{"formula": "Ni on Si's site near the interface of pseudomorphic Si0.75Ge0.25 on Si(001)", "case": "2.1 Å from interface 1 on the Si0.75Ge0.25 side, site with 4 Si neighbors", "xc": "HSE06 hybrid DFT", "remark": "one site in one model; this method missed its lab check", "one third of the trace of the 61Ni hyperfine tensor A, atom with the most spin, charge state +1 [MHz]": 20.5}